| formula | space group | case | theory | remark | result |
|---|---|---|---|---|---|
| orthorhombic (Pca2_1) Hf₀.₅Zr₀.₅O₂(001) ferroelectric capacitor with Ti-terminated TiB₂(0001) electrodes at zero bias | - | 8 cation planes thick, ordered alloy, AlB2-type TiB2 strained to fit the film, abrupt single-domain model, polarization counted from cubic fluorite, polarized from bottom to top, with one O moved from the film's outermost layer into the electrode at the top interface, one per 79 Å², neutral cell | r²SCAN+rVV10 | this method missed its lab check; includes a change in the film far from the defect | energy to remove that O from the film and insert it into the electrode 6.74 eV |
| alpha-Al₂O₃ | R3̄c | C_O–Ca_Al pair, charge -1, spin 1, about C1 symmetry, nucleus: Ca with 5 O at 2.07 to 2.34 Å and 1 C at 2.34 Å, part of the defect, 2.34 Å from the atom with the most spin | r²SCAN on HSE06 geometries | the isotropic part lacks core polarization | isotropic hyperfine coupling constant a_iso of ⁴³Ca -16.2 MHz; anisotropic ⁴³Ca hyperfine constant b (A∥ = a + 2b) -3.15 MHz |
| monoclinic HfO₂ | - | La_Hf–S_O pair, in its lowest form at each charge | r2SCAN meta-GGA | not checked against measurements | relaxation volume in charge state -1 with the Fermi level at the valence band maximum 16.6 Å3; relaxation volume (charge state -1, electron reservoir at the CBM) 15.7 Å3; change in formation energy per unit tensile biaxial strain in the (001) plane for charge state -1 with the Fermi level at the valence band maximum -538 meV/%; linear coefficient of E_f(ε) for uniaxial stress in the [100] direction, ε > 0 in tension, charge state -1, ε_F at the VBM -115 meV/% |
| gas-phase dissociative ionization e⁻ + Ni(CO)2(NCMe) → Ni(CO)(NCMe)⁺ + CO + 2 e⁻ | - | NCMe: acetonitrile | ωB97M-V//ωB97X-D3(BJ) | not checked against measurements; unsure, as CCSD(T) disagrees | thermodynamic threshold energy at 0 K 7.06 eV |
| amorphous ZrSiO4 | - | reaction Si-O + NH3 → Si-NH2 + H-O of one molecule with one Si-O bond, at one 1.64 Å bond picked as typical, with the attacked Si bonded to 4 O, and the leaving O to 1 Si and 2 Zr at angles of 113° and 132° to the bond | r²SCAN on r²SCAN+rVV10 geometries | barely checked against measurements; a learned potential made the glass; other bonds change too; probably about 0.2 eV too low, to judge by coupled cluster on molecules; the search is unsure in glasses with a metal | ΔE‡ (relative to the separated gas molecule and glass) 2.30 eV |
| 3C-SiC | - | In_C, charge +1, 2 unpaired electrons, no free-carrier scattering | r²SCAN + T-matrix and Boltzmann transport | this method missed its lab check on dopants that give free carriers; the defect's scattering is probably a little low; leaves out scattering by the defect's spin or reorientation; may not be converged in the phonon mesh; rough, as its electronic state depends on the k-points | k_L (300 K, defect conc. 1e17 cm⁻³) 500 W/(m·K); κ_L at 300 K with 1 × 10¹⁸ defects/cm³ 463 W/(m·K); lattice thermal conductivity at 300 K for a defect concentration of 1 × 10¹⁹ cm⁻³ 328 W/(m·K); lattice thermal conductivity at 300 K for a defect concentration of 1 × 10²⁰ cm⁻³ 138 W/(m·K) |
| CO₂ adsorbed on bare θ-TaN(0001), ending in Ta | - | coverage 1.12 per nm², reacted: split into O (on Ta) and CO (on Ta), 1 C-O bond opened | vdW-DF2 | the same calculation in r2SCAN+rVV10 missed its lab check; the surface is metastable, as it has a lower form; other products may be lower | E_ads for reactive adsorption from the gas phase (negative if exothermic) -4.74 eV |
| individual Na adatom on the Ru(0001) slab with all fcc sites occupied by H atoms | - | - | RPBE | the same calculation in r2SCAN+rVV10 missed its lab check on metal adatoms | E_ads (vs. isolated atom, negative = bound) -1.747 eV |
| amorphous oxide with a metal composition of In:Ga:Zn = 1:2:1 | - | O atom (bonded to 1 In, 1 Ga and 2 Zn at 1.92 to 2.15 Å), defect-free, quenched sample 6 | r2SCAN meta-GGA | such values missed their lab check; a learned potential made the glass; the sign means little, as η is near 1 | nuclear quadrupole coupling constant C_Q of ¹⁷O 2.86 MHz; η (EFG) 0.94 |
| chromium-doped wurtzite GaN (8.33% of cation sites) | - | stress-free, one quasi-random Ga44Cr4N48 cell, single domain | r²SCAN+rVV10 | not checked against measurements; the gap is narrow, which makes responses unsure | elastic constant C11 328 GPa; elastic constant C12 160 GPa; elastic constant C13 106 GPa; elastic constant C33 378 GPa; elastic constant C44 80 GPa |
| an intermediate of the gas-phase ligand exchange Rh(CH3)3F3 + Al(CH3)3 → Rh(CH3)4F2 + Al(CH3)2F | - | doublet, whose only reacting bonds are the old Rh-F and the new Al-F | PBE0-D3(BJ)//ωB97X-D3(BJ) | not checked against measurements; a species has a lower, rearranged form | H − H(separated reactants) at 298 K -310.2 kJ/mol |
| TaC | Fm3̄m | in tension along [110], other stresses relaxed | r2SCAN meta-GGA | this method missed its lab check; in r2SCAN an instability sets in before the peak | ideal tensile strength σ_ideal at the first Cauchy stress maximum 63.4 GPa; theoretical strength as a fraction of the modulus of elasticity E 0.120 |